* cubic Cs₃BiTe₃ in P2₁3: HSE06 calculated Eg (direct) 2.22 eV, calculated band gap with SOC 1.82 eV